DFT results

Compound & Symmetry & System & Theory & Remark & Defect formation energy [eV] \\
\hline
Hf3TiS2Se6 & C2/m & neutral Se-on-S antisite, 36-atom cell, from the pure elements & rVV10 & - & 0.6 \\
CuZrBr6 & C2 & neutral missing Br atom (v_Br) (next to 1 Cu), 32 atoms per supercell, pure elements as reference & r2SCAN+D3(BJ)-ATM & doubtful: it includes the strain energy of another functional's geometry & 1.2 \\
Mg8Bi & I4/mmm & neutral missing Mg atom (v_Mg) (next to 2 Bi and 10 Mg), 72-atom host supercell, Mg-rich regime & SG4 & - & 0.7 \\
CdI3 & C2 & neutral Cd vacancy, 32-atom cell, Cd-rich & DFT-r2SCAN & - & 3.4 \\
copper(I) telluride & C2/m & neutral Cu self-interstitial (Cu_i), 24-atom host supercell, Cu-rich regime & PET-OMAD-S (machine-learned potential) & doubtful: it includes the strain energy of another functional's geometry & 0.5 \\
ordered HfSe1.4Te0.6 & Cm & neutral missing Te atom (v_Te) (site 1 of 3), 30 atoms per supercell, pure elements as reference & r2SCAN+rVV10 & - & 3.3 \\
Y8GaSb3Te4 & R-3m & neutral Ga on the Sb site (Ga_Sb), 32 atoms per supercell, pure elements as reference & DFT-r2SCAN & - & 1.6 \\
Cd6ZnS7 & I-4m2 & neutral S vacancy (site 1 of 4), 28-atom cell, from the pure elements & r2SCAN+D3(BJ)-ATM & - & 3.0 \\
Mg4SnSb & P4/mmm & neutral missing Sb atom (v_Sb), 48 atoms per supercell, pure elements as reference & MACE-MPA-0 (machine-learned potential) & - & 1.8 \\
ordered NbAs0.25P0.75 & Pc & neutral P on the As site (P_As), 32 atoms per supercell, pure elements as reference & DFT-r2SCAN & - & -0.7 \\
Ru2CuAl3 & P4/nmm & neutral missing Al atom (v_Al) (8-fold site), 24 atoms per supercell, pure elements as reference & PET-OMat-S (machine-learned potential) & - & 2.2 \\
InGa4AlN6 & R3 & neutral Al on the Ga site (Al_Ga) (site 2 of 2), 24 atoms per supercell, pure elements as reference & WC & doubtful: it includes the strain energy of another functional's geometry & -2.0 \\